Computed values

According to r²SCAN+U+rVV10, CsMoH2Cl8 (P-1) has a main component V_zz of the EFG tensor at Cs of -2.39 ×10²¹ V/m², a (V_xx − V_yy)/V_zz at the Cs site of 0.30, a magnitude of C_Q(Cs) of 0.198 MHz, a maximum cesium nuclear quadrupole resonance (NQR) frequency of 0.042 MHz, a main component V_zz of the EFG tensor at Mo of 12.3 ×10²¹ V/m² and a (V_xx − V_yy)/V_zz at the Mo site of 0.60.
According to r2SCAN, monoclinic Ti6Mo2Zn (C2/m, monoclinic) has a magnitude of C_Q(Zn) of 3.38 MHz and a maximum zinc nuclear quadrupole resonance (NQR) frequency of 0.923 MHz.
According to r²SCAN+rVV10, tetragonal Tl2CdBr2F2 (I4/mmm, tetragonal) has a ΔH_f of -1.61 eV atom⁻¹.
According to r2SCAN, Sc3CoAl3Ge2 (P-62m) has a mean atoms-in-molecules (AIM) basin volume for Sc of 11.4 Å^3, a mean atoms-in-molecules (AIM) basin volume for Co of 27.7 Å^3, a mean atoms-in-molecules (AIM) basin volume for Al of 10.3 Å^3 and a mean atoms-in-molecules (AIM) basin volume for Ge of 29.1 Å^3.